{"compound": "Ni2Ag3", "space_group": "R-3m", "method": "MACE-MPA-0 (machine-learned potential)", "volume [Å³ per atom]": 15.3}
{"compound": "MnSn", "space_group": "P213", "method": "DFT (r2SCAN)", "volume [Å³ per atom]": 19.5}
{"compound": "Zn4Cs2Rb2As3P", "space_group": "Cm, no. 8", "method": "PET-MAD-S 1.6 (machine-learned potential)", "volume [Å³ per atom]": 28.9}
{"compound": "Tl2SbBi", "space_group": "I-42d, no. 122", "method": "MACE-MPA-0 (machine-learned potential)", "volume [Å³ per atom]": 39.9}
{"compound": "Al3P2As", "space_group": "Imm2", "system": "-0.8% biaxial strain in the (001) plane", "method": "PET-OMAD-S (machine-learned potential)", "volume [Å³ per atom]": 21.1}
{"compound": "Zn3Rh6NbHf2", "space_group": "Immm, no. 71", "method": "HSEsol", "volume [Å³ per atom]": 14.5}
{"compound": "Sn4Ge3Si3", "space_group": "Imm2", "method": "MACE-MPA-0 (machine-learned potential)", "volume [Å³ per atom]": 26.7}
{"compound": "Rh5Zn", "space_group": "P4/mmm", "system": "+2.4% biaxial strain in the (001) plane", "method": "SevenNet-0 (machine-learned potential)", "volume [Å³ per atom]": 14.4}
{"compound": "SnZrScN", "space_group": "P6_3mc, no. 186", "method": "DFT (PBEsol)", "volume [Å³ per atom]": 16.6}
{"compound": "MgCa", "space_group": "Cmmm, no. 65", "method": "DFT (PBEsol)", "volume [Å³ per atom]": 30.3}
{"compound": "SnMnNa2I6", "space_group": "R3, no. 146", "method": "HISS", "volume [Å³ per atom]": 37.6}
{"compound": "Zn6CdHgSe8", "space_group": "P-42m, no. 111", "method": "hybrid DFT (HSE06)", "volume [Å³ per atom]": 24.6}